[DFT-PBE] ordered Mg0.25Cd0.75Te (space group Amm2) (remark: without LO-TO splitting): highest phonon wavenumber at q = 0 (without LO–TO splitting) = 240 1/cm